formula; system; method; remark; log10 of the rate coefficient for desorption of the gaseous product in s⁻¹ at 250 °C; decadic logarithm of the reaction probability per incident molecule at 250 °C
amorphous SiO₂ with 4.1 OH/nm²; "reaction O-H* + Ru(EtCp)2 → O-Ru(EtCp)* + EtCpH (Ru(EtCp)2 = bis(ethylcyclopentadienyl)ruthenium) at a full inhibitor layer of 1,2,4-triazole (bound by triazole + OH* → C2H2N3* + H2O; 3.4 per nm²), less one molecule per cell,, 1.45 nm² supercell, gas pressure 10 Pa"; transition-state theory on r2SCAN+rVV10; "not checked against measurements; one patch of a glass that a learned potential made; the slab has a lower form; with estimated vibrations"; 6.4; -20.6